First-principles data

We ran HSE06 on a lead-for-zirconium substitution in monoclinic zirconium oxide (space group P2_1/c) (charge +1, spin 1/2, about C1 symmetry, nucleus: O with 1 Pb at 2.09 Å and 2 Zr at 2.09 to 2.14 Å, 2.73 Å from the atom with the most spin) and found that its isotropic ¹⁷O hyperfine coupling a is -2.90 MHz, its axial ¹⁷O hyperfine coupling b (A∥ = a + 2b) is -4.64 MHz, its quadrupole coupling eQVzz/h of ¹⁷O is -5.25 MHz, its field-gradient asymmetry η is 0.44, its net spin on the atom (in its Voronoi cell) is 0.025 electrons and its net s spin on the atom (in its PAW sphere) is 0.001 electrons.

We ran PBEsol on HSE06 geometries on a carbon–silicon defect pair (C_{O}–Si_{Hf}) in monoclinic hafnium dioxide (charge -1, spin 1/2, on the O site with 4 Hf at a mean 2.20 Å, about C1 symmetry, nucleus: O with 3 Hf at 2.06 to 2.11 Å, 2.56 Å from the atom with the most spin) (remark: this charge is never the stable one) and found that its isotropic ¹⁷O hyperfine coupling a is -27.4 MHz, its axial ¹⁷O hyperfine coupling b (A∥ = a + 2b) is -14.7 MHz, its quadrupole coupling eQVzz/h of ¹⁷O is 1.22 MHz and its net spin on the atom (in its Voronoi cell) is 0.096 electrons.